Calculated properties

Crystal  Space group  System  Functional  Remark  Result
bare Ru(0001)  -  band of the antisymmetric N-C stretch of CH3 bonded to N (mixed with the rock of CH3 bonded to N; the higher in wavenumber of 2 such; 4 modes per cell) at the reacting site after the step Ta(NMe2)5 → Ta(NMe2)4* + NMe2*, 1.0 nm² cell  r²SCAN+rVV10  not checked against measurements; the product may have lower forms  IR band intensity per simulation cell (electric field along the surface normal) 1.9 km/mol
β-Si3N4(0001) with 6.0 OH and 6.0 NH per nm²  -  etch step (*N)2(*NH)Si(OH) + HF(g) + H2O(g) → (*N)(*NH)SiF(OH) + *NH + H2O(g) (HF breaking the Si-N back bond (to *N), with H2O as the proton's relay), 1.50 nm² cell  rev-vdW-DF2//r²SCAN+rVV10  r2SCAN+rVV10 missed its lab check on barriers; a higher saddle may lie on the way; the saddle covers only a later part of the step; the saddle covers only part of the step; the surface is metastable, as it has a lower form  reverse barrier from the adsorbed products 0.49 eV
gaseous CFBrI  -  name: bromofluoroiodomethyl radical  binary-encounter-Bethe (BEB) theory on G0W0 levels//ωB97X-D3(BJ)  not checked against measurements  total electron-impact ionization cross section at 10 eV 0.102 Å²; total electron-impact ionization cross section at 12 eV 0.810 Å²; total electron-impact ionization cross section at 15 eV 2.66 Å²; total electron-impact ionization cross section at 20 eV 5.38 Å²; total electron-impact ionization cross section at 30 eV 8.99 Å²; total electron-impact ionization cross section at 50 eV 11.6 Å²
a-SnO₂:H_i  -  mean over sites  HSE06  a learned potential made the glass; not checked against measurements; the RPA puts such levels lower in energy; some of its traps are shallow in r2SCAN, and may ionise in a larger cell  (+/-) level's depth below the conduction band minimum -0.84 eV; depth of the ε(+1/-1) transition level below the CBM, after any downhill hop at each charge -0.85 eV
H out-diffusion at the Mo/Si-terminated tetragonal MoSi₂(110) surface  -  1.9 H atoms/nm², from its most stable site 2.15 to 4.3 Å deep to that up to 2.15 Å deep, no tunneling  BEEF-vdW + harmonic transition-state theory on rescaled rev-vdW-DF2 geometries and vibrations  not checked against measurements  log₁₀(k/s⁻¹) at 200 °C 8.1; log₁₀(k/s⁻¹) at 300 °C 9.0; log₁₀(k/s⁻¹) at 400 °C 9.6
AlI₃* on Al-terminated θ-CuAl₂(001) with 2.2 acac/nm²  -  1.83 nm² cell, acac: acetylacetonate  RPBE//rev-vdW-DF2  the same calculation in rev-vdW-DF2 missed its lab check on clean surfaces; the layer rearranges into a higher form than its reference, and a lower one may exist; an adsorbed state may be short-lived; the layer has a lower arrangement that the search missed; the clean surface's cell may differ in width  ΔE_ads relative to the clean surface (positive = weaker adsorption) 2.09 eV
InGaZnO₄ (amorphous, surface OH: 6.9 nm⁻²)  -  band of the C-C stretch of CH3 bonded to C (mixed with the rock of CH3 bonded to C; the higher in wavenumber of 2 such; one mode per cell) at the reacting site before the step O-AlMe(OiPr)* + H2O → O-Al(OH)(OiPr)* + CH4 (earlier: AlMe2(OiPr) monomer binds at O-H and loses Me as CH4), 1.2 nm² cell  rev-vdW-DF2  one small patch, and a learned potential made the glass  average interatomic distance in the bonds that stretch 1.521 Å
the reaction Co(cyclo[CCHCHCHCH])(CO)2* → Co(CO)2* + cyclo[CCHCHCHCH]* on Co(0001)  -  -  harmonic transition-state theory on r²SCAN+rVV10//rev-vdW-DF2  the same calculation in rev-vdW-DF2 missed its lab check on barriers; a ligand is bound by another atom than usual; its magnetic state may differ from rev-vdW-DF2's; an adsorbate's ring lies on the surface, and has nearly left its metal  log₁₀ of the forward rate constant kf (s⁻¹) at 200 °C 3.6; log₁₀ of the forward rate constant kf (s⁻¹) at 300 °C 5.2; log₁₀ of the forward rate constant kf (s⁻¹) at 400 °C 6.3
ZrCl₄ on clean GaP(110)  -  coverage 0.80 per nm², intact  r²SCAN+rVV10 in VASP  this method missed its lab check  energy of adsorption, negative when adsorption is favorable -1.50 eV
free-standing (111) slab of polar orthorhombic (Pca21) HfO₂ with 6 cation layers  -  polar axis c, with 1 × (OH⁻ added on the positive face and H⁺ added on the negative face), doped with 2 Y for Hf and 1 O vacancy per 45 Å² cell, dopants in the outermost cation layer at the polarization's positive face  r²SCAN+rVV10  not checked against measurements; includes a lasting rearrangement of the host  mean Y ECoN 6.0; ⟨d_bond⟩ of Y 2.296 Å; avg. Y partial charge (Bader) 2.25 e; distance between the two closest Y atoms 3.48 Å; shortest Y–vacancy distance d(Y–V_O) 3.42 Å; mean Δ(bond vector) far from dopants 0.00 Å
periclase (magnesium oxide)  -  nitrogen at the oxygen position neighboring scandium at the magnesium position (N_O–Sc_Mg), in its lowest form at each charge  HSE06  the supercell may bias an open shell's anisotropy; not checked against measurements  minimum dE_f/dε over defect orientations for biaxial tensile strain in the (001) plane, q = +1, EF at the VBM -110 meV/%; maximum dE_f/dε over defect orientations for biaxial tensile strain in the (001) plane, q = +1, EF at the VBM -96 meV/%; strain sensitivity of the defect formation energy under [110] uniaxial tensile stress, signed minimum over orientations (q = +1, Fermi level at VBM) -79 meV/%; strain coefficient of the formation energy (tension positive) for uniaxial loading along [110] with free lateral relaxation, most positive over orientations, charge +1, Fermi level at EV -12 meV/%
amorphous GaZnO_x (Ga/Zn = 5/1)  -  O atom (bonded to 3 Ga; 3.49 Å from the defect) at interstitial H (charge -1; as a hydroxyl; nearest metals Ga at 2.3 Å, Ga at 2.4 Å, Ga at 2.6 Å, Zn at 2.7 Å and Ga at 3.1 Å)  r²SCAN  such values missed their lab check; a learned potential made the glass; metals trap two of the electrons  NQCC C_Q for ¹⁷O 5.06 MHz; η (EFG) 0.18
α-cristobalite SiO₂(101) surface with 4.9 single silanol groups per nm²  -  band of the Si-O stretch of OH bonded to Si (mixed with the motion of the slab's own bonds; 3 modes per cell) at the reacting site after the step O-HfCl3* + O → O-HfOCl2* + Cl (earlier: HfCl4 binds at O-H and loses Cl as HCl), 1.6 nm² cell  r²SCAN+rVV10  such values missed their lab check in r2SCAN+rVV10; the product may have lower forms  intensity-weighted average harmonic wavenumber 984 cm^-1; vibrational wavenumber in the harmonic approximation with hydrogen exchanged for deuterium 955 cm^-1
rhombohedral yttrium oxyfluoride  No. 166  chromium interstitial (Crᵢ)  r²SCAN with HSE06 band edges  a lower state may be missing; a charge may not be stable; a further charge may be stable; the carriers may be the host's own  most positive thermodynamically stable charge state 5 e
monoclinic gallium(III) oxide  -  selenium at the oxygen position (Se_O), on the O site with 4 Ga neighbours at a mean 2.01 Å, net spin 0 μB at charge +4 and 1 μB at charge +3, in a metastable form at charge +3  r²SCAN  it has rearranged away from the named sites; one charge is never the lowest (negative U); an unsure charge correction; from an extrapolated curve; such values missed their lab check  lattice relaxation energy in charge state +3, starting from the relaxed structure of charge state +4 1.90 eV; Huang–Rhys factor on the q = +3 potential energy surface, starting from the q = +4 structure 48
zinc-blende SiGe  -  vanadium interstitial, an ordered alloy, charge 0, spin 1/2, about C3v symmetry, nucleus: Ge with 4 Si at 2.38 to 2.40 Å, 4.91 Å from the atom with the most spin  r²SCAN on HSE06 geometries  the ground state is unsure  atomic spin population (Voronoi partitioning) 0.025 electrons